Simulation summary

When Al(CH3)3 on mono-F-terminated Si(100)-2×1 (one F per dimer atom) (coverage 0.85 per nm², reacted: split into AlC2H6F (with F from the surface, on F) and CH3 (on Si), 1 Al-C bond opened) is calculated with HSE06-D3//r2SCAN+rVV10 (remark: not checked against measurements; counts from the monomer, though the vapour can be largely dimers; other products may be lower), the adsorption energy with surface reaction, referenced to the gas-phase molecule (exothermic negative) is -2.25 eV.